First-principles data

We ran PBE on tetragonal KGdIr2Se6 [P4/mmm] and found that its density of states within about 0.2 eV of the Fermi level is 0.789 states/eV per atom and its spin polarisation near the Fermi level is -3.01 %.

We ran PBEsol on TiNbSi2 [Pmmm] (-3% uniaxial strain along [010]) and found that its density of states within about 0.2 eV of the Fermi level is 0.584 states/eV per atom and its mean Fermi velocity is 4.609 10⁵ m/s.

When Au4Zn [R-3m] is calculated with TPSS, the density of states within about 0.2 eV of the Fermi level is 0.296 states/eV per atom.

We ran revPBE on rhombohedral TaNbFe4In2 [R-3m] (-1.2% biaxial strain in the (0001) plane) (remark: doubtful) and found that its density of states within about 0.2 eV of the Fermi level is 0.222 states/eV per atom.

When orthorhombic MnHg2Sn2 [Fmmm] is calculated with WC, the density of states within about 0.2 eV of the Fermi level is 0.370 states/eV per atom, the spin polarisation near the Fermi level is 51.15 % and the largest spin moment on one atom is 1.110 μB.

When trigonal ReRu4Ir3 [P3m1] (-3% biaxial strain in the (11-20) plane, other dimensions held) is calculated with PBEsol, the density of states within about 0.2 eV of the Fermi level is 0.681 states/eV per atom, the energy relative to the unstrained cell is 77.51 meV/atom and the mean in-plane stress, positive in tension is -32.30 GPa.

We ran WC on CuAl2-type Mo2B (-2% biaxial strain in the (001) plane) and found that its density of states within about 0.2 eV of the Fermi level is 0.676 states/eV per atom.

We ran PBE on β′-NbRu and found that its density of states within about 0.2 eV of the Fermi level is 1.194 states/eV per atom and its mean Fermi velocity is 4.536 10⁵ m/s.

We ran LDA+SOC on VIrSi2 [Pmc21] and found that its density of states within about 0.2 eV of the Fermi level is 0.554 states/eV per atom.

We ran PBEsol on monoclinic ZrPd3Si3Ge [Pm] and found that its density of states within about 0.2 eV of the Fermi level is 0.381 states/eV per atom.

When tetragonal Mn3Co2Ni [P4/mmm] (+1.6% biaxial strain in the (001) plane, other dimensions held) is calculated with PBE, the density of states within about 0.2 eV of the Fermi level is 0.774 states/eV per atom, the spin polarisation near the Fermi level is 63.43 %, the largest spin moment on one atom is 3.315 μB, the energy relative to the unstrained cell is 7.163 meV/atom and the mean in-plane stress, positive in tension is 5.968 GPa.

We ran PBE on LaIrSi3 [I4mm] and found that its density of states within about 0.2 eV of the Fermi level is 0.316 states/eV per atom, its Drude plasma energy (mean over directions) is 3.894 eV, its Drude plasma energy (in the basal plane) is 3.909 eV, its Drude plasma energy (along c) is 3.865 eV, its resistivity times mean free path, ρλ (mean over directions) is 19.41 10⁻¹⁶ Ω m² and its resistivity times mean free path, ρλ (in the basal plane) is 19.73 10⁻¹⁶ Ω m².